| Compound | Space group | Method | Remark | Result |
|---|---|---|---|---|
| Ag$_3$Br$_2$Cl$_3$ | #8 | HSE06 | - | computed direct gap E$_g$^dir 0.44 eV; computed band gap including spin-orbit coupling 0.34 eV; computed E$_g$^dir (with SOC) 0.42 eV |
| Ba5(BO3)3(CN) | C2221 | HSE06 | - | computed direct gap E$_g$^dir 5.07 eV; computed band gap including spin-orbit coupling 5.06 eV |
| C$_{12}$H$_{11}$NO$_7$ | #2 | HSE06 | - | computed direct gap E$_g$^dir 3.60 eV; computed band gap including spin-orbit coupling 3.60 eV |
| Co3CrO8 | Cc | HSE06 | - | computed direct gap E$_g$^dir 1.73 eV |
| RbLiNd2Mo4O16 | C2/c | HSE06 | 4f levels left out | computed direct gap E$_g$^dir 4.83 eV |
| RhAuS$_2$ | #13 | HSE06 | - | computed direct gap E$_g$^dir 1.02 eV; computed band gap including spin-orbit coupling 0.95 eV; computed E$_g$^dir (with SOC) 0.95 eV |
| Ag$_6$Si$_2$O$_7$ | #12 | HSE06 | - | computed direct gap E$_g$^dir 1.46 eV; computed band gap including spin-orbit coupling 1.45 eV |
| Zn$_2$CsBr$_5$ | #11 | HSE06 | - | computed direct gap E$_g$^dir 4.51 eV; computed band gap including spin-orbit coupling 4.37 eV; computed E$_g$^dir (with SOC) 4.37 eV |
| Np$_2$InCl$_8$ | #12 | HSE06 | - | computed direct gap E$_g$^dir 0.26 eV |
| Pu$_3$YCs$_2$O$_{12}$ | #12 | r2SCAN | - | computed direct gap E$_g$^dir 0.79 eV; computed band gap including spin-orbit coupling 0.58 eV |
| C$_{16}$H$_{20}$O$_3$ | #2 | r2SCAN+rVV10 | - | computed direct gap E$_g$^dir 2.26 eV |
| ScCoKBr$_6$ | #5 | HSE06 | - | computed direct gap E$_g$^dir 3.95 eV |
| Au$_2$KCs$_3$As$_2$ | #6 | HSE06 | - | computed direct gap E$_g$^dir 1.45 eV; computed band gap including spin-orbit coupling 1.32 eV; computed E$_g$^dir (with SOC) 1.40 eV |
| C$_{14}$H$_{14}$Cl$_2$N$_2$O$_4$Pt | #15 | r2SCAN+rVV10 | - | computed direct gap E$_g$^dir 2.31 eV; computed band gap including spin-orbit coupling 2.03 eV |
| spinel MgRh2O4 | Fd-3m | GW (G0W0@r2SCAN) | - | computed direct gap E$_g$^dir 2.86 eV; QP renormalization factor Z$_{VBM}$ 0.73; quasi-particle pole strength at the conduction band bottom 0.76; computed band gap including spin-orbit coupling 2.86 eV; computed E$_g$^dir (with SOC) 2.86 eV |
| Li8PdO6 | R-3 | HSE06 | - | computed direct gap E$_g$^dir 3.52 eV; computed band gap including spin-orbit coupling 3.52 eV |
| SnSb$_6$Te$_{10}$ | #166 | HSE06 | - | computed direct gap E$_g$^dir 0.40 eV; computed band gap including spin-orbit coupling 0.00 eV |
| C16H20N2O2 | P1 | HSE06 | - | computed direct gap E$_g$^dir 5.46 eV; computed band gap including spin-orbit coupling 5.44 eV |
| C$_{19}$H$_{17}$Cl$_2$PPd | #2 | HSE06 | - | computed direct gap E$_g$^dir 3.52 eV; computed band gap including spin-orbit coupling 3.43 eV |
| C$_{12}$H$_8$CdI$_2$N$_2$ | #15 | HSE06 | - | computed direct gap E$_g$^dir 3.07 eV; computed band gap including spin-orbit coupling 2.85 eV; computed E$_g$^dir (with SOC) 2.88 eV |
| SrBaNBr | #160 | HSE06 | - | computed direct gap E$_g$^dir 2.76 eV; computed band gap including spin-orbit coupling 2.69 eV |
| YSeI | #59 | HSE06 | - | computed direct gap E$_g$^dir 3.06 eV; computed band gap including spin-orbit coupling 2.84 eV; computed E$_g$^dir (with SOC) 2.84 eV |
| Sn$_2$PaNa$_3$Te$_6$ | #12 | HSE06 | - | computed direct gap E$_g$^dir 1.48 eV; computed band gap including spin-orbit coupling 1.24 eV; computed E$_g$^dir (with SOC) 1.30 eV |
| CuAgLa$_2$O$_2$Te$_2$ | #115 | HSE06 | - | computed direct gap E$_g$^dir 2.60 eV; computed band gap including spin-orbit coupling 2.15 eV; computed E$_g$^dir (with SOC) 2.36 eV |
| Co2ClF3 | C2/m | HSE06 | - | computed direct gap E$_g$^dir 4.77 eV |
| MnTeS | #216 | r2SCAN | - | computed direct gap E$_g$^dir 0.46 eV; computed band gap including spin-orbit coupling 0.00 eV |
| HoDy$_2$K$_3$Se$_6$ | #12 | HSE06 | 4f levels left out | computed direct gap E$_g$^dir 3.26 eV |
| CrAg$_3$O$_4$Cl | #129 | HSE06 | - | computed direct gap E$_g$^dir 2.60 eV; computed band gap including spin-orbit coupling 2.26 eV |
| WZrCdO$_6$ | #102 | HSE06 | - | computed direct gap E$_g$^dir 3.81 eV; computed band gap including spin-orbit coupling 3.73 eV; computed E$_g$^dir (with SOC) 3.79 eV |
| TiCr$_2$Sr$_3$O$_9$ | #5 | HSE06 | - | computed direct gap E$_g$^dir 2.30 eV |
| Ba$_2$NiO$_6$H$_6$ | #14 | r2SCAN+U | - | computed direct gap E$_g$^dir 4.18 eV |
| Y2InO4Br | Cmcm | HSE06 | - | computed direct gap E$_g$^dir 4.75 eV; computed band gap including spin-orbit coupling 4.72 eV |